First-principles data

Calculations on Y2Mg17 (R-3m) with r²SCAN yield an Y 4d partial density of states at the Fermi level per eV per Y atom of 1.27. With r²SCAN, we obtain for Co₂ZrHf (P4/mmm) a Hf 5d partial density of states at the Fermi level per eV per Hf atom of 0.51, a Zr 4d partial density of states at the Fermi level per eV per Zr atom of 0.66 and a Co 3d partial density of states at the Fermi level per eV per Co atom of 0.17. Calculations on Ag₂KCs₂Br₇ (I4/mmm) with r²SCAN+rVV10 yield an Ag 4d partial density of states at the Fermi level per eV per Ag atom of 0.29 and a Br 4p partial density of states at the Fermi level per eV per Br atom of 0.22. With r²SCAN, we obtain for Ni₃P (Cmcm) a Ni 3d partial density of states at the Fermi level per eV per Ni atom of 0.40 and a P 3p partial density of states at the Fermi level per eV per P atom of 0.20. With r²SCAN, we obtain for SnZnV₄C₂ (P6̄m2) a V 3d partial density of states at the Fermi level per eV per V atom of 0.70, a Zn 3d partial density of states at the Fermi level per eV per Zn atom of 0.014, a Sn 5s partial density of states at the Fermi level per eV per Sn atom of 0.022, a Sn 5p partial density of states at the Fermi level per eV per Sn atom of 0.17 and a C 2p partial density of states at the Fermi level per eV per C atom of 0.047. Calculations on LaTi2Ir2 (I4/mmm) with r²SCAN yield a La 5d partial density of states at the Fermi level per eV per La atom of 1.15, a La 4f partial density of states at the Fermi level per eV per La atom of 0.094, a Ti 3d partial density of states at the Fermi level per eV per Ti atom of 1.25 and an Ir 5d partial density of states at the Fermi level per eV per Ir atom of 0.21. Calculations on Mn2Ir (Pnma) with r²SCAN yield a Mn 3d partial density of states at the Fermi level per eV per Mn atom of 0.46 and an Ir 5d partial density of states at the Fermi level per eV per Ir atom of 0.55. Calculations on SnCuPd₂ (Pmma) with r²SCAN yield a Pd 4d partial density of states at the Fermi level per eV per Pd atom of 0.45, a Cu 3d partial density of states at the Fermi level per eV per Cu atom of 0.20, a Sn 5s partial density of states at the Fermi level per eV per Sn atom of 0.057 and a Sn 5p partial density of states at the Fermi level per eV per Sn atom of 0.78.